Q: What does PBEsol give for Ag2TiSeTe2 [Cmc21, #36]?
A: The lowest q = 0 optical phonon frequency ν_opt (minus sign if imaginary) is 19.00 cm⁻¹.

Task: estimate the SevenNet-0 (machine-learned potential) result for YAuO2 [R-3m].
Answer: atomic volume 17.1 Å^3/atom

Experiment gives unstrained Mg2SiO4 (forsterite) a refractive index of 1.67 (at 589 nm, single value for birefringent crystal).
Task: estimate the HSE06+BSE result for magnesium orthosilicate [P-3m1, #164] (+2.4% strain along [1-100], no Poisson relaxation).
Answer: index of refraction at 589 nm (excitons included) 1.753

Q: What does PBEsol give for ordered Cs0.25Rb0.5Na0.25F [Imm2, #44] (remark: doubtful)?
A: The harmonic mean of the directional hole effective masses is 4.107 m₀.

Task: estimate the r²SCAN-L result for Pt6Zn2N [Fm-3m].
Answer: density of states within about 0.2 eV of the Fermi energy 0.585 states/eV per atom

Q: What does PBEsol give for YSc3In2N6 [P3m1, #156]?
A: The enthalpy of formation is -1.25 eV atom⁻¹.

Task: estimate the PBEsol result for BeZn5S4Se2 [P3m1, #156].
Answer: static k value 9.0

Q: What does HSE06 give for IrCo [Fddd, #70]?
A: The calculated bandgap energy is 0.00 eV.

Task: estimate the PBEsol result for ordered Sr0.25Ca0.75Te0.5S0.5 [Cmmm, #65] (biaxial ε_∥ = +0.75%, (001) plane).
Answer: atomic volume 28.4 Å^3/atom

Task: estimate the r2SCAN result for TiCo4Cu3 [I4/mmm] (on the lattice of TiCo4Al3) (remark: doubtful).
Answer: calculated bandgap energy 0.00 eV

Q: What does r²SCAN+D4 give for Cs2K2SSe [R3m]?
A: The ε_∞ (isotropic average) is 3.158, the zero-frequency electronic refractive index (directional average) is 1.777 and the Δn (n_e − n_o) is 0.000.

Q: What does HSE06 give for LaSc2Ga2 [I4/mmm, #139]?
A: The lowest q = 0 optical phonon frequency ν_opt (minus sign if imaginary) is 109.9 cm⁻¹.

Q: What does PBEsol give for SrAuAs [P-6m2, #187]?
A: The enthalpy of formation is -0.93 eV atom⁻¹.

Task: estimate the r²SCAN+SOC result for Cs2NaZnF6 [Fm-3m, #225].
Answer: atomic volume 16.5 Å^3/atom

Q: What does SevenNet-0+D3(BJ) (machine-learned potential) give for Rb3Al2GaBi3H3 [R3, #146] (+3% strain applied along the [1-100] axis) (remark: without LO-TO splitting)?
A: The highest optical phonon frequency at Γ is 1582 cm⁻¹.

Task: estimate the PBEsol result for RhAl3 [C2/c, #15].
Answer: B_0 128 GPa